{"compound": "orthorhombic NiTiGeSi", "space_group": "#31", "method": "MS1", "near-Fermi-level density of states (DOS, window half-width ≈ 0.2 eV) [states/eV per atom]": 0.276}